DFT results

- amorphous In-Zn-O with In:Zn = 1:2, O atom (bonded to 4 Zn at 1.92 to 2.04 Å), non-defective cell, melt-quench realization 6: HSE06 on r2SCAN geometries (remark: such values missed their lab check; a learned potential made the glass) quadrupole coupling C_Q of ¹⁷O 4.83 MHz
- amorphous In-Ga-Zn-O (In:Ga:Zn = 1:3:6), O atom (bonded to 2 Ga and 1 Zn; 3.02 Å from the defect) at an O vacancy (charge 0; the missing O was bonded to 2 Ga and 2 Zn; nearest metals Ga at 1.5 Å, Zn at 1.6 Å, Zn at 2.3 Å, Ga at 2.7 Å and Ga at 3.5 Å): r²SCAN (remark: such values missed their lab check; a learned potential made the glass) quadrupole coupling C_Q of ¹⁷O 5.58 MHz, field-gradient asymmetry η 0.65
- amorphous In-Zn-O with In:Zn = 5:1, O atom (bonded to 3 In and 1 Zn; 3.29 Å from the defect) at interstitial H (charge +1; as a hydroxyl; nearest metals In at 2.6 Å, In at 2.7 Å, In at 2.8 Å, In at 2.9 Å and In at 3.0 Å): HSE06 on r2SCAN geometries (remark: such values missed their lab check; a learned potential made the glass) quadrupole coupling C_Q of ¹⁷O 2.52 MHz
- amorphous In-Ga-Zn oxide (In:Ga:Zn = 3:1:1), O atom (bonded to 1 In and 2 Ga; 3.98 Å from the defect) at interstitial H (charge -1; as H on metal; nearest metals In at 1.7 Å, Ga at 2.4 Å, Ga at 2.9 Å, In at 2.9 Å and In at 3.2 Å): r²SCAN (remark: such values missed their lab check; a learned potential made the glass; usually not the lowest form at this charge) quadrupole coupling C_Q of ¹⁷O 5.22 MHz, field-gradient asymmetry η 0.75
- amorphous In-Ga-O with In:Ga = 1:2, O atom (bonded to 1 In and 3 Ga; to 1 In and 2 Ga without the defect; 3.33 Å from the defect) at an O vacancy (charge +2; the missing O was bonded to 3 Ga; nearest metals Ga at 1.9 Å, Ga at 2.2 Å, Ga at 2.6 Å, In at 2.8 Å and Ga at 3.1 Å): LAK on r2SCAN geometries (remark: such values missed their lab check; a learned potential made the glass; includes a lasting rearrangement of the glass; the sign means little, as η is near 1) quadrupole coupling C_Q of ¹⁷O -1.56 MHz
- amorphous In-Ga-Zn-O (In:Ga:Zn = 3:1:2), O atom (bonded to 3 In and 1 Zn; 2.91 Å from the defect) at interstitial H (charge -1; as a hydroxyl; nearest metals Ga at 2.3 Å, Zn at 2.6 Å, In at 2.7 Å, Ga at 2.8 Å and In at 2.8 Å): HSE06 on r2SCAN geometries (remark: such values missed their lab check; a learned potential made the glass; it may ionize in a larger cell; metals trap two of the electrons, and in HSE06 such forms are almost never as stable as charge +1) quadrupole coupling C_Q of ¹⁷O -3.22 MHz
- amorphous Ga-Zn-O with Ga:Zn = 2:1, O atom (bonded to 2 Ga and 1 Zn; 3.08 Å from the defect) at an O vacancy (charge 0; the missing O was bonded to 3 Ga; nearest metals Ga at 1.4 Å, Ga at 1.9 Å, Ga at 2.7 Å, Zn at 3.2 Å and Ga at 3.5 Å): LAK on r2SCAN geometries (remark: such values missed their lab check; a learned potential made the glass) quadrupole coupling C_Q of ¹⁷O 4.81 MHz
- amorphous In-Ga-Zn-O (In:Ga:Zn = 1:4:1), O atom (bonded to 3 Ga; to 4 Ga without the defect; 3.37 Å from the defect) at an O vacancy holding one H (charge -1; as H on metal; the missing O was bonded to 2 Ga and 1 Zn; nearest metals Ga at 1.3 Å, Ga at 1.7 Å, Zn at 2.1 Å, Ga at 3.0 Å and Ga at 3.5 Å): r²SCAN (remark: such values missed their lab check; a learned potential made the glass; metals trap two of the electrons, and in HSE06 such forms are almost never as stable as charge +1) quadrupole coupling C_Q of ¹⁷O 5.53 MHz, field-gradient asymmetry η 0.40
- amorphous In-Ga-Zn-O (In:Ga:Zn = 2:1:2), O atom (bonded to 3 In and 1 Ga; 3.24 Å from the defect) at an O vacancy holding two H (charge +2; as one H on metal and a hydroxyl; the missing O was bonded to 3 In and 1 Zn; nearest metals Zn at 1.9 Å, In at 2.1 Å, In at 2.2 Å, Ga at 3.7 Å and In at 3.8 Å): LAK on r2SCAN geometries (remark: such values missed their lab check; a learned potential made the glass) quadrupole coupling C_Q of ¹⁷O -4.20 MHz
- amorphous In-Ga-Zn-O (In:Ga:Zn = 2:3:1), O atom (bonded to 2 In, 1 Ga and 1 Zn; 2.83 Å from the defect) at interstitial H (charge -1; as H on metal; nearest metals Ga at 1.5 Å, Ga at 2.5 Å, Ga at 2.7 Å, In at 2.9 Å and In at 3.2 Å): r²SCAN (remark: such values missed their lab check; a learned potential made the glass; usually not the lowest form at this charge) quadrupole coupling C_Q of ¹⁷O 2.23 MHz, field-gradient asymmetry η 0.54
- amorphous In-Ga-O with In:Ga = 1:5, O atom (neighbours Ga at 1.84 Å (which has 4 O), Ga at 1.86 Å (5 O), Ga at 1.93 Å (4 O); 2.46 Å from the defect) at an O vacancy with two H 3.9 and 4.1 Å away (charge 0; as two H on metals; the missing O was bonded to 3 Ga; the metals nearest to the vacant site are Ga at 2.1 Å, Ga at 2.1 Å, Ga at 2.8 Å, Ga at 2.9 Å and Ga at 2.9 Å): HSE06 on r2SCAN geometries (remark: such values missed their lab check; a learned potential made the glass; includes a lasting rearrangement of the glass) quadrupole coupling C_Q of ¹⁷O 5.21 MHz, field-gradient asymmetry η 0.34
- amorphous In-Ga-O with In:Ga = 2:1, O atom (bonded to 3 In and 1 Ga; 2.42 Å from the defect) at interstitial H (charge +1; as a hydroxyl; nearest metals In at 2.6 Å, Ga at 2.6 Å, In at 2.7 Å, In at 2.8 Å and In at 3.5 Å): LAK on r2SCAN geometries (remark: such values missed their lab check; a learned potential made the glass) quadrupole coupling C_Q of ¹⁷O 1.85 MHz